Compound & Symmetry & System & Method & Volume per atom [Å3/atom] \\
\hline
Sc₂CS & P3m1 & under biaxial strain of -2.25% in the (0001) plane & PET-OMat-S (machine-learned potential) & 19.6 \\